First-principles data

Crystal & Case & Functional & Si-O distance at the transition state (a bond that the reaction forms) [Å] & O-H distance at the transition state (a bond that the reaction forms) [Å] & O-H distance at the transition state (a bond that the reaction breaks) [Å] & Si-O distance at the transition state (a bond that the reaction breaks) [Å] & Lower bound on the transition state's imaginary frequency [cm-1] \\
\hline
α-cristobalite SiO$_2$(101) slab terminated by 4.9 single Si–OH groups per nm² of surface & etch step (*O)3Si(OCH3) + H2O(g) → (*O)3Si(OH) + CH3OH(g) (H2O replacing OCH3), 1.63 nm² surface cell & r2SCAN+rVV10 & 1.90 & 1.12 & 1.30 & 1.79 & 814 \\